DFT results

r2SCAN predicts that a (10-10)-oriented surface of trigonal Ni2Pd (space group P-3m1) (4.6 Å slab) has an E_vac − EF of 4.69 eV.
PBE gives a (100)-oriented slab of Ti2CaSrO6 (~8 Å thick) a valence band maximum below the vacuum level of 6.07 eV.